DFT results

Formula  Symmetry  Theory  Calculated fundamental gap including spin–orbit effects [eV]
rubidium copper mercury fluoride Rb₄CuHg₃F₁₂  I4/mmm  r2SCAN+U  1.47